Calculated properties

Task: estimate the MS-B86bl result for KTlS2 (space group I4/mcm, #140).
Answer: formation enthalpy -0.6 eV per atom

Q: What does PET-OMat-S (machine-learned potential) give for B2NP (space group P-4m2, #115)?
A: The formation enthalpy is -0.3 eV per atom.

Q: What does DFT (LDA) give for ZrAl2Mn3 (space group P4/mmm, #123) (remark: doubtful: it relaxed to a cell whose proportions differ from the given one's by over 8%)?
A: The formation enthalpy is -0.1 eV per atom.

Task: estimate the rVV10 result for Cd4HgTe5 (space group R3m, #160) (remark: doubtful: it includes the strain energy of another functional's geometry).
Answer: formation enthalpy -0.3 eV per atom

Q: What does hybrid DFT (HSE06) give for Zr2VAlN2 (space group Imm2, #44) (remark: doubtful: it includes the strain energy of another functional's geometry)?
A: The formation enthalpy is -0.8 eV per atom.

Q: What does DFT (PBEsol) give for Cd2Hg2Se3S (space group C2, #5)?
A: The formation enthalpy is -0.4 eV per atom.

Q: What does rSCAN give for ThCr2Si2-type BaZn2As2?
A: The formation enthalpy is -0.8 eV per atom.

Q: What does rVV10 give for ScSbSe3 (space group P2_1/m, #11)?
A: The formation enthalpy is -1.0 eV per atom.